Relaxed structures from a DFT study of Si on P's site at the P core of the Lomer edge dislocation in GaP (F-43m)

They can include metastable forms and reference structures, such as a clean host or a free molecule. Learned potentials proposed many of the starting structures, and made any amorphous part.

The defect in the dipole's cell (Ga280P279Si, charge +1), relaxed in r2SCAN:
560
Lattice="19.1433 -19.3605 -1.9294 19.1434 19.3605 1.9258 0 0 15.4207" pbc="T T T"
Ga 19.168 -17.297 -0.004
P 17.367 -15.861 -0.005
P 21.185 -15.918 -0.005
Ga 19.662 -11.772 -0.005
Ga 23.499 -11.81 -0.005
Ga 15.915 -11.667 -0.004
Ga 12.149 -11.507 0
P 25.496 -10.464 -0.004
P 21.599 -10.393 -0.006
P 14.08 -10.255 -0.004
P 17.825 -10.331 -0.005
P 10.209 -10.248 -0.001
Ga 8.281 -6.413 0.002
Ga 12.126 -6.413 -0.004
Ga 15.886 -6.304 -0.006
Ga 19.609 -6.223 -0.005
Ga 23.458 -6.221 -0.009
Ga 27.384 -6.133 -0.005
Ga 31.319 -6.13 -0.004
P 10.207 -5.165 -0.001
P 6.45 -5.021 0.002
P 13.961 -5.019 -0.005
P 17.671 -4.838 -0.004
P 21.48 -4.829 -0.003
P 25.354 -4.789 -0.012
P 33.34 -4.771 -0.002
P 29.353 -4.664 -0.004
Ga 8.986 -1.197 0
Ga 11.412 -1.199 -0.001
Ga 5.309 -0.791 0
Ga 15.099 -0.791 -0.002
Ga 1.456 -0.712 0
Ga 18.961 -0.713 -0.001
Ga 22.853 -0.668 0.002
Ga 35.858 -0.665 -0.002
Ga 26.809 -0.575 0.008
Ga 31.901 -0.569 0.001
P 18.797 -18.642 1.924
Ga 21.399 -14.552 1.923
Ga 17.584 -14.504 1.923
P 23.41 -13.207 1.922
P 19.545 -13.137 1.922
P 15.838 -12.987 1.923
Ga 10.207 -8.961 1.926
Ga 14.079 -8.964 1.923
Ga 17.836 -8.994 1.922
Ga 21.609 -9.004 1.922
Ga 25.491 -9.03 1.923
P 8.272 -7.7 1.929
P 12.146 -7.7 1.924
P 15.954 -7.618 1.922
P 19.701 -7.59 1.923
P 23.536 -7.62 1.923
P 27.42 -7.57 1.924
Ga 10.196 -3.89 1.926
Ga 6.557 -3.713 1.931
Ga 13.845 -3.711 1.922
Ga 17.48 -3.483 1.924
Ga 21.303 -3.452 1.924
Ga 25.23 -3.393 1.913
Ga 33.464 -3.367 1.924
Ga 29.339 -3.226 1.922
P 8.445 -2.437 1.925
P 11.957 -2.439 1.928
P 4.903 -2.128 1.927
P 15.507 -2.127 1.927
P 19.295 -2.063 1.927
P 23.156 -2.033 1.927
P 27.143 -1.968 1.913
P 35.551 -2.03 1.925
P 31.547 -1.92 1.931
Ga 7.86 1.826 1.925
Ga 12.545 1.823 1.929
Ga 3.884 2.013 1.925
Ga 16.528 2.011 1.928
Ga 20.397 2.062 1.929
Ga 24.194 2.124 1.942
Ga 34.525 2.127 1.925
Ga 30.999 2.58 1.943
P 10.207 2.975 1.927
P 5.992 3.323 1.924
P 14.42 3.317 1.931
P 18.375 3.439 1.93
P 22.199 3.497 1.929
P 25.763 3.791 1.909
P 32.944 3.783 1.919
P 29.338 4.121 1.914
Ga 8.272 7.411 1.926
Ga 12.144 7.411 1.927
Ga 16.057 7.549 1.929
Ga 19.895 7.587 1.93
Ga 23.644 7.692 1.929
Ga 27.411 7.852 1.928
P 10.208 8.875 1.927
P 14.063 8.897 1.928
P 17.958 8.967 1.929
P 21.733 9.028 1.93
P 25.481 9.106 1.928
Ga 19.948 13.137 1.928
Ga 23.669 13.053 1.93
Ga 16.096 13.151 1.927
P 18.078 14.533 1.926
P 21.886 14.52 1.927
Ga 27.688 2.552 1.953
Ga 19.662 -11.772 3.85
Ga 12.149 -11.507 3.849
P 14.08 -10.255 3.85
P 17.825 -10.331 3.85
Ga 15.886 -6.304 3.849
Ga 19.168 -17.297 3.852
P 17.367 -15.861 3.851
P 21.185 -15.918 3.851
Ga 23.5 -11.81 3.85
Ga 15.915 -11.666 3.85
P 25.496 -10.463 3.852
P 21.599 -10.393 3.85
P 10.209 -10.248 3.854
Ga 8.281 -6.413 3.856
Ga 12.126 -6.413 3.851
Ga 19.61 -6.223 3.851
Ga 23.461 -6.216 3.852
Ga 27.383 -6.13 3.852
Ga 31.317 -6.127 3.853
P 10.207 -5.165 3.854
P 6.45 -5.021 3.857
P 13.961 -5.019 3.85
P 17.672 -4.838 3.852
P 21.48 -4.828 3.852
P 25.358 -4.78 3.852
P 33.339 -4.77 3.853
P 29.35 -4.661 3.852
Ga 8.987 -1.197 3.855
Ga 11.412 -1.2 3.854
Ga 5.313 -0.791 3.855
Ga 15.096 -0.791 3.853
Ga 1.467 -0.712 3.855
Ga 18.955 -0.712 3.853
Ga 22.848 -0.657 3.853
Ga 35.885 -0.665 3.851
Ga 26.848 -0.609 3.852
Ga 31.946 -0.546 3.851
P 7.419 0.506 3.852
P 12.991 0.5 3.858
P 3.517 0.668 3.853
P 16.9 0.665 3.856
P 20.772 0.716 3.855
P 24.668 0.779 3.854
P 34.078 0.788 3.851
Si 28.231 1.265 3.852
P 30.516 1.292 3.852
Ga 10.207 4.448 3.855
Ga 6.156 4.71 3.852
Ga 14.256 4.707 3.857
Ga 18.158 4.806 3.857
Ga 21.977 4.854 3.856
Ga 25.662 5.084 3.854
Ga 33.043 5.096 3.851
Ga 29.349 5.347 3.852
P 8.25 5.962 3.854
P 12.165 5.962 3.856
P 16.147 6.149 3.858
P 20.014 6.221 3.858
P 23.726 6.371 3.856
P 27.421 6.574 3.853
P 31.278 6.572 3.851
Ga 10.208 10.323 3.854
Ga 14.067 10.332 3.855
Ga 17.947 10.358 3.857
Ga 21.721 10.365 3.857
Ga 25.479 10.395 3.856
P 16.02 11.745 3.856
P 23.604 11.74 3.857
P 12.139 11.792 3.855
P 19.856 11.769 3.856
Ga 18.258 15.909 3.853
Ga 22.075 15.877 3.855
P 20.263 17.298 3.853
P 18.779 -18.643 5.779
Ga 21.399 -14.552 5.778
Ga 17.585 -14.504 5.778
P 23.41 -13.207 5.778
P 19.545 -13.137 5.778
P 15.84 -12.985 5.78
Ga 10.208 -8.96 5.78
Ga 14.079 -8.964 5.776
Ga 17.836 -8.993 5.777
Ga 21.609 -9.004 5.778
Ga 25.491 -9.03 5.78
P 8.272 -7.699 5.784
P 12.147 -7.7 5.779
P 15.954 -7.618 5.777
P 19.701 -7.59 5.779
P 23.536 -7.62 5.78
P 27.42 -7.57 5.78
Ga 10.196 -3.89 5.781
Ga 6.557 -3.713 5.786
Ga 13.845 -3.711 5.777
Ga 17.481 -3.483 5.779
Ga 21.304 -3.452 5.78
Ga 25.23 -3.393 5.791
Ga 33.464 -3.367 5.78
Ga 29.339 -3.226 5.782
P 8.445 -2.437 5.781
P 11.957 -2.439 5.783
P 4.903 -2.128 5.782
P 15.507 -2.127 5.781
P 19.296 -2.062 5.78
P 23.156 -2.033 5.779
P 27.143 -1.967 5.792
P 35.551 -2.029 5.777
P 31.547 -1.92 5.773
Ga 7.859 1.827 5.781
Ga 12.545 1.823 5.784
Ga 3.884 2.014 5.781
Ga 16.529 2.011 5.783
Ga 20.397 2.062 5.781
Ga 24.194 2.124 5.766
Ga 34.525 2.128 5.776
Ga 27.688 2.551 5.751
Ga 30.999 2.581 5.76
P 10.207 2.975 5.782
P 5.992 3.324 5.78
P 14.42 3.317 5.786
P 18.375 3.439 5.785
P 22.2 3.497 5.783
P 25.763 3.791 5.798
P 32.944 3.783 5.783
P 29.338 4.121 5.79
Ga 8.272 7.411 5.782
Ga 12.144 7.412 5.783
Ga 16.057 7.549 5.785
Ga 19.895 7.587 5.785
Ga 23.644 7.692 5.782
Ga 27.411 7.852 5.778
P 10.208 8.876 5.782
P 14.062 8.898 5.783
P 17.958 8.967 5.785
P 21.733 9.028 5.785
P 25.481 9.105 5.783
Ga 19.948 13.138 5.783
Ga 23.669 13.053 5.784
Ga 16.095 13.152 5.783
P 18.078 14.534 5.782
P 21.886 14.521 5.782
Ga 19.162 -17.299 7.706
P 17.361 -15.863 7.705
P 21.181 -15.919 7.705
Ga 19.662 -11.772 7.706
Ga 23.499 -11.81 7.706
Ga 15.916 -11.665 7.706
Ga 12.152 -11.498 7.708
P 25.496 -10.464 7.707
P 21.599 -10.393 7.706
P 17.826 -10.33 7.706
P 10.21 -10.243 7.71
P 14.083 -10.25 7.707
Ga 8.281 -6.412 7.711
Ga 12.126 -6.412 7.706
Ga 15.886 -6.304 7.704
Ga 19.61 -6.223 7.706
Ga 23.458 -6.221 7.712
Ga 27.384 -6.133 7.709
Ga 31.318 -6.13 7.709
P 10.207 -5.165 7.709
P 6.45 -5.021 7.713
P 13.962 -5.019 7.706
P 17.672 -4.838 7.707
P 21.48 -4.828 7.707
P 25.355 -4.789 7.716
P 33.34 -4.771 7.707
P 29.353 -4.664 7.709
Ga 8.986 -1.197 7.71
Ga 11.412 -1.199 7.709
Ga 5.309 -0.791 7.71
Ga 15.099 -0.791 7.708
Ga 1.455 -0.712 7.709
Ga 18.962 -0.713 7.708
Ga 22.853 -0.668 7.704
Ga 35.857 -0.665 7.704
Ga 26.808 -0.574 7.697
Ga 31.901 -0.568 7.703
P 7.417 0.505 7.707
P 12.993 0.5 7.713
P 3.51 0.667 7.708
P 16.905 0.664 7.711
P 20.783 0.716 7.708
P 24.671 0.791 7.702
P 34.037 0.793 7.703
P 28.225 1.315 7.722
P 30.465 1.307 7.702
Ga 10.207 4.448 7.71
Ga 6.155 4.71 7.708
Ga 14.256 4.706 7.712
Ga 18.159 4.805 7.712
Ga 21.977 4.854 7.708
Ga 25.654 5.104 7.71
Ga 33.046 5.101 7.705
Ga 29.357 5.372 7.699
P 8.25 5.962 7.709
P 12.165 5.962 7.711
P 16.147 6.149 7.713
P 20.014 6.221 7.713
P 23.718 6.381 7.716
P 27.421 6.582 7.711
P 31.288 6.585 7.71
Ga 10.208 10.323 7.71
Ga 14.067 10.332 7.711
Ga 17.947 10.358 7.712
Ga 21.72 10.366 7.712
Ga 25.479 10.396 7.71
P 16.02 11.745 7.71
P 23.604 11.74 7.712
P 12.139 11.792 7.71
P 19.856 11.77 7.711
Ga 18.258 15.909 7.71
Ga 22.074 15.877 7.71
P 20.262 17.298 7.708
P 18.778 -18.643 9.635
Ga 21.396 -14.553 9.633
Ga 17.581 -14.506 9.633
P 23.409 -13.208 9.632
P 19.542 -13.139 9.632
P 15.837 -12.987 9.633
Ga 10.208 -8.956 9.637
Ga 14.081 -8.96 9.633
Ga 17.837 -8.992 9.633
Ga 21.607 -9.006 9.635
Ga 25.491 -9.032 9.635
P 8.271 -7.697 9.639
P 12.147 -7.698 9.635
P 15.957 -7.615 9.633
P 19.701 -7.59 9.634
P 23.535 -7.623 9.638
P 27.421 -7.572 9.636
Ga 10.196 -3.89 9.637
Ga 6.557 -3.713 9.642
Ga 13.845 -3.711 9.632
Ga 17.482 -3.483 9.634
Ga 21.304 -3.453 9.634
Ga 25.237 -3.377 9.635
Ga 33.465 -3.371 9.634
Ga 29.348 -3.227 9.635
P 8.445 -2.437 9.636
P 11.957 -2.439 9.638
P 4.902 -2.128 9.637
P 15.508 -2.127 9.637
P 19.298 -2.062 9.636
P 23.157 -2.031 9.635
P 35.546 -2.029 9.633
P 27.158 -1.928 9.634
P 31.542 -1.925 9.634
Ga 7.858 1.826 9.636
Ga 12.547 1.823 9.639
Ga 3.881 2.013 9.636
Ga 16.531 2.01 9.638
Ga 20.399 2.059 9.636
Ga 24.19 2.119 9.631
Ga 34.519 2.122 9.631
Ga 27.705 2.577 9.639
Ga 30.997 2.581 9.628
P 10.207 2.975 9.637
P 5.99 3.323 9.634
P 14.422 3.317 9.641
P 18.378 3.437 9.64
P 22.202 3.496 9.637
P 25.763 3.782 9.637
P 32.941 3.781 9.633
P 29.351 4.134 9.634
Ga 8.272 7.41 9.637
Ga 12.144 7.411 9.638
Ga 16.057 7.549 9.64
Ga 19.895 7.587 9.64
Ga 23.64 7.699 9.641
Ga 27.412 7.86 9.635
P 10.208 8.875 9.637
P 14.063 8.897 9.638
P 17.958 8.967 9.64
P 21.73 9.032 9.642
P 25.48 9.109 9.639
Ga 19.948 13.138 9.639
Ga 23.668 13.054 9.64
Ga 16.096 13.151 9.638
P 18.078 14.534 9.637
P 21.886 14.521 9.638
Ga 19.162 -17.299 11.562
P 17.361 -15.863 11.562
P 21.181 -15.919 11.561
Ga 19.661 -11.774 11.56
Ga 23.499 -11.811 11.56
Ga 15.916 -11.665 11.56
Ga 12.152 -11.498 11.562
P 25.496 -10.466 11.562
P 21.597 -10.396 11.56
P 17.826 -10.331 11.559
P 10.21 -10.244 11.563
P 14.083 -10.25 11.56
Ga 8.281 -6.412 11.568
Ga 12.126 -6.412 11.562
Ga 15.887 -6.303 11.561
Ga 19.611 -6.223 11.562
Ga 23.462 -6.214 11.562
Ga 27.384 -6.132 11.563
Ga 31.318 -6.13 11.563
P 10.207 -5.165 11.565
P 6.45 -5.02 11.568
P 13.962 -5.018 11.562
P 17.673 -4.837 11.562
P 21.481 -4.827 11.563
P 25.362 -4.775 11.563
P 33.339 -4.771 11.563
P 29.351 -4.662 11.563
Ga 8.986 -1.197 11.565
Ga 11.412 -1.199 11.564
Ga 5.308 -0.791 11.565
Ga 15.1 -0.791 11.564
Ga 1.454 -0.712 11.565
Ga 18.962 -0.713 11.564
Ga 22.85 -0.669 11.564
Ga 35.857 -0.666 11.562
Ga 26.798 -0.576 11.563
Ga 31.906 -0.572 11.562
P 7.416 0.505 11.562
P 12.994 0.499 11.568
P 3.508 0.667 11.563
P 16.906 0.664 11.567
P 20.783 0.716 11.565
P 24.669 0.791 11.564
P 34.037 0.792 11.561
P 28.232 1.303 11.563
P 30.472 1.306 11.563
Ga 10.207 4.447 11.565
Ga 6.154 4.709 11.562
Ga 14.257 4.706 11.567
Ga 18.16 4.804 11.567
Ga 21.979 4.852 11.566
Ga 25.66 5.097 11.564
Ga 33.042 5.098 11.561
Ga 29.353 5.372 11.562
P 8.25 5.961 11.564
P 12.166 5.961 11.566
P 16.148 6.148 11.568
P 20.016 6.219 11.568
P 23.723 6.376 11.566
P 27.42 6.583 11.563
P 31.285 6.584 11.561
Ga 10.209 10.321 11.565
Ga 14.068 10.331 11.566
Ga 17.947 10.358 11.567
Ga 21.718 10.37 11.568
Ga 25.479 10.399 11.566
P 16.02 11.745 11.566
P 23.603 11.742 11.568
P 12.14 11.79 11.566
P 19.854 11.772 11.567
Ga 18.256 15.91 11.564
Ga 22.073 15.877 11.565
P 20.26 17.298 11.563
P 18.78 -18.643 13.49
Ga 21.398 -14.552 13.488
Ga 17.584 -14.504 13.489
P 23.41 -13.208 13.488
P 19.545 -13.138 13.488
P 15.84 -12.985 13.487
Ga 10.207 -8.96 13.493
Ga 14.078 -8.964 13.49
Ga 17.835 -8.994 13.488
Ga 21.607 -9.006 13.486
Ga 25.491 -9.032 13.489
P 8.272 -7.7 13.495
P 12.146 -7.7 13.49
P 15.954 -7.618 13.488
P 19.7 -7.591 13.488
P 23.535 -7.623 13.485
P 27.421 -7.572 13.489
Ga 10.196 -3.89 13.492
Ga 6.557 -3.712 13.497
Ga 13.846 -3.71 13.488
Ga 17.482 -3.482 13.49
Ga 21.304 -3.453 13.491
Ga 25.237 -3.376 13.491
Ga 33.466 -3.371 13.491
Ga 29.348 -3.227 13.49
P 8.445 -2.437 13.491
P 11.957 -2.439 13.493
P 4.902 -2.128 13.493
P 15.508 -2.127 13.492
P 19.298 -2.062 13.492
P 23.157 -2.031 13.492
P 35.546 -2.029 13.49
P 27.158 -1.928 13.492
P 31.542 -1.925 13.491
Ga 7.858 1.826 13.491
Ga 12.547 1.823 13.494
Ga 3.881 2.013 13.491
Ga 16.531 2.01 13.494
Ga 20.399 2.059 13.494
Ga 24.19 2.119 13.498
Ga 34.519 2.122 13.491
Ga 27.705 2.577 13.487
Ga 30.997 2.581 13.497
P 10.207 2.975 13.492
P 5.99 3.323 13.49
P 14.422 3.317 13.496
P 18.378 3.438 13.496
P 22.202 3.496 13.495
P 25.763 3.782 13.49
P 32.941 3.781 13.489
P 29.351 4.134 13.491
Ga 8.272 7.409 13.492
Ga 12.144 7.41 13.493
Ga 16.058 7.548 13.495
Ga 19.895 7.587 13.495
Ga 23.64 7.699 13.491
Ga 27.412 7.86 13.492
P 10.209 8.873 13.492
P 14.063 8.896 13.493
P 17.958 8.966 13.495
P 21.73 9.031 13.493
P 25.48 9.109 13.493
Ga 19.947 13.139 13.494
Ga 23.668 13.054 13.496
Ga 16.096 13.151 13.493
P 18.077 14.535 13.493
P 21.885 14.521 13.493
P 7.417 0.505 15.418
P 12.993 0.5 15.423
P 3.51 0.667 15.419
P 16.905 0.664 15.422
P 20.782 0.716 15.422
P 24.671 0.791 15.426
P 34.038 0.793 15.418
P 28.225 1.314 15.404
P 30.465 1.306 15.422
Ga 10.207 4.447 15.42
Ga 6.155 4.71 15.418
Ga 14.256 4.706 15.423
Ga 18.159 4.805 15.423
Ga 21.977 4.854 15.424
Ga 25.654 5.104 15.418
Ga 33.046 5.1 15.417
Ga 29.357 5.373 15.426
P 8.25 5.961 15.419
P 12.165 5.961 15.421
P 16.147 6.149 15.423
P 20.014 6.221 15.423
P 23.717 6.381 15.416
P 27.421 6.582 15.416
P 31.288 6.586 15.413
Ga 10.209 10.321 15.419
Ga 14.068 10.331 15.42
Ga 17.948 10.358 15.422
Ga 21.721 10.365 15.423
Ga 25.479 10.396 15.422
P 16.02 11.745 15.421
P 23.604 11.74 15.423
P 12.14 11.79 15.419
P 19.856 11.769 15.421
Ga 18.256 15.91 15.42
Ga 22.073 15.877 15.421
P 20.26 17.299 15.419
